Computed values

TiSiO4 (P63mc)
functional: GGA-PBEsol
electron effective mass: 2.76 m_e

Ga3Al2As4Sb (Cm)
functional: AK13
electron effective mass: 0.13 m_e

cubic YBiF6 (Fm-3m, #225)
functional: GGA-PBEsol
electron effective mass: 0.93 m_e

tetragonal CsNaSeO4 (I-4, #82)
functional: MS-B86bl
electron effective mass: 0.70 m_e